DFT results

According to r²SCAN, Li3O (Pmmn) has an enthalpy of formation of -1.47 eV per atom.
At the r2SCAN+rVV10 level, hexagonal MoSi₂O₇ (P6₃/mmc, hexagonal) shows a net spin moment of 0.00 μ_B/atom.
According to r²SCAN, orthorhombic Sc₄B₃Bi (Pcca, orthorhombic) (remark: the magnetic order is undecided) has a maximum on-site magnetic moment of 0.33 μ_B, a magnetization of 0.05 T, an absolute spin polarisation at the Fermi level of 19 % and a lowest energy among non-FM spin configurations, referenced to FM of 0.0 meV per magnetic atom.
According to HSE, hydrophilite (calcium chloride) has a computed Eg^dir of 7.03 eV. In the lab, CaCl2 (Pnnm) shows a band gap of 10.5 eV (single crystal, XPS and quantum yield).
According to r2SCAN+U, rhombohedral Cu₂FeRh₃O₇ (R3m, rhombohedral) has an energy lowering from the trial's own spin structure to the most stable one found, whether collinear or non-collinear of 25.9 meV per magnetic atom, an energy lowering due to spin noncollinearity with the structure frozen of 25.9 meV per magnetic atom, an E(lowest collinear) − E(noncollinear) of 22.5 meV per magnetic atom and an energy gain of the most stable spin configuration, collinear or otherwise, over ferromagnetic alignment of 334 meV per magnetic atom.
At the r2SCAN0 level, LiRaCl3 (Pnma) shows a computed band-gap energy of 7.70 eV.
According to r²SCAN, tetragonal NaPd₂Al (P4/mmm, tetragonal) has a bulk modulus B of 75 GPa.
At the r2SCAN+rVV10 level, rhombohedral PbSnTe₂ (R-3m, rhombohedral) shows a V/N of 33.0 Å3/atom.
According to r²SCAN, orthorhombic NiZrWN₄ (Pnma, orthorhombic) (spin polarisation off) has a ρ of 7.68 g/cc, a cohesive energy Ec of 5.93 eV per atom and an electronic density of states at the Fermi level N(EF) of 0.508 per eV per atom.
At the r2SCAN+D4 level, rhombohedral La₃PtBi₂Sb (R3m, rhombohedral) shows a bulk modulus B of 68 GPa.
According to r2SCAN+D4, the (021) surface of BiSb (Pmma) has a surface formation energy of 0.32 J/m².
According to r²SCAN, Ni15S32 (C2/m) has a maximum on-site magnetic moment of 1.24 μ_B, a magnetization of 0.03 T, an absolute spin polarisation at the Fermi level of 1 % and a lowest energy among non-FM spin configurations, referenced to FM of -83 meV per magnetic atom.
At the r²SCAN level, cubic Ta₆IrAu (Pm-3, cubic) shows an enthalpy of formation of -0.30 eV per atom.
According to r²SCAN, V3S (P42/nbc) has a ρ of 6.17 g/cc, a decomposition energy (negative if stable) of 32 meV per atom, a cohesive energy Ec of 4.87 eV per atom and an electronic density of states at the Fermi level N(EF) of 0.63 per eV per atom.
According to r²SCAN, orthorhombic ordered Sn₀.₃₇₅Ge₀.₆₂₅ (Pmn2₁, orthorhombic) has a computed band-gap energy of 0.00 eV.
At the r²SCAN level, monoclinic BaCaPtAs₂ (C2/m, monoclinic) shows a ρ of 6.75 g/cc, a decomposition energy (negative if stable) of 29 meV per atom and a cohesive energy Ec of 4.29 eV per atom.